Calculated properties

In2AlAs2Sb in #156, (0001) biaxial strain ε∥ = -1.6%, ordered-cell indexing | r²SCAN | calculated HOMO-LUMO energy gap ΔEHL 0.000 eV